DFT results

LAK on r²SCAN geometries predicts that an O atom (bonded to 2 In, 1 Ga and 1 Zn; 3.27 Å from the defect) at an O vacancy holding one H (charge +1; as H on metal; the missing O was bonded to 1 In, 1 Ga and 1 Zn; nearest metals In at 1.7 Å, Ga at 2.1 Å, Zn at 2.2 Å, Zn at 2.8 Å and Ga at 3.0 Å) in a-InGaZnO4 cooled at a rate of 3 × 10¹² K/s (remark: such values missed their lab check; a learned potential made the glass) has a ¹⁷O NMR quadrupolar coupling parameter C_Q of -2.89 MHz.